Calculated properties

Sr2CuO2I (space group Pmmn), (001) surface by r2SCAN+rVV10 → surface energy γ 0.23 J m-2
Pt5Si2 (space group #140), (116) face by r2SCAN → surface energy γ 1.85 J m-2
H2PrPt2 (space group #191), (11-20) face by r2SCAN → surface energy γ 1.11 J m-2
RhSn (space group #198), (111) face by r2SCAN → surface energy γ 1.31 J m-2
Au2Ca (space group #139), (112) face by r2SCAN+rVV10 → surface energy γ 0.97 J m-2
AlHf2 (space group #140), (110) face by r2SCAN → surface energy γ 2.14 J m-2
B6Ba2CdO12 (space group #148), (0001) face by r2SCAN+rVV10 → surface energy γ 0.65 J m-2
B2BaHIr2 (space group #107), (001) face by r2SCAN → surface energy γ 0.80 J m-2
tetragonal As2BaNi2, (001) face, without spin polarization by r2SCAN+rVV10 → surface energy γ 0.91 J m-2
BTh4 (space group #221), (221) face by r2SCAN+rVV10 → surface energy γ 1.42 J m-2
Au8Mg (space group #162), (10-10) face by r2SCAN → surface energy γ 1.01 J m-2
TlPb2Br4Cl3 (space group C2/m), (40-1) surface by r2SCAN+rVV10 (remark: may be polar) → surface energy γ 0.23 J m-2
CuGeLa3Se7 (space group #173), (10-10) face by r2SCAN → surface energy γ 0.57 J m-2
VCo (space group P4/mmm), (100) surface, no spin by PBE → surface energy γ 2.82 J m-2
CO4Sc5 (space group #87), (310) face by r2SCAN → surface energy γ 1.34 J m-2
CsIr3Ge5 (space group P6/mmm), (0001) surface by r2SCAN+rVV10 → surface energy γ 0.24 J m-2
LiTe2Y (space group #164), (0001) face by r2SCAN+rVV10 → surface energy γ 0.45 J m-2
AuBe (space group #221), (210) face by r2SCAN (remark: perhaps lowered by a distortion) → surface energy γ 1.13 J m-2
BSnTi3 (space group #221), (100) face by r2SCAN+rVV10 → surface energy γ 2.06 J m-2
NiRuY2 (space group #221), (100) face by r2SCAN → surface energy γ 1.80 J m-2
BaCN2 (space group I4/mcm), (001) surface by r2SCAN+rVV10 → surface energy γ 0.84 J m-2
GePPt (space group #61), (001) face, alternative slab cut by r2SCAN+rVV10 → surface energy γ 1.36 J m-2
Cs2CuHSe2 (space group C2/m), (100) surface by r2SCAN+rVV10 → surface energy γ 0.15 J m-2
Ba2CeAs2H2 (space group R-3m), (0001) surface by r2SCAN+rVV10 → surface energy γ 0.37 J m-2